Simulation summary

* monoclinic Al1 Cu1 S1 Se1 (Cc, monoclinic): r2SCAN+rVV10 volume 19.7 Å³/atom
* Ga4SnSb2Te (I-4): HSEsol volume 28.6 Å³/atom
* trigonal Bi2 La3 Se1 (P-3m1, trigonal): Eliashberg theory (on r2SCAN's linear response, with PBEsol's spin-orbit correction) Sommerfeld coefficient γ in r2SCAN, with any correction for spin-orbit coupling 7.15 mJ/(mol K²), superconducting temperature by anisotropic Eliashberg theory in r2SCAN, with any correction for spin-orbit coupling 0.0 K, electron-phonon coupling λ 0.29, superconducting temperature by isotropic Eliashberg theory in r2SCAN, with any correction for spin-orbit coupling 0.0 K, product of λ and the phonons' mean square energy in r2SCAN, with any correction for spin-orbit coupling 43 meV², logarithmic mean energy of the phonons that couple 11.2 meV
* tetragonal Hf3 Si2 (P4/mbm, tetragonal): anisotropic Eliashberg theory in r2SCAN superconducting temperature by anisotropic Eliashberg theory in r2SCAN 0.4 K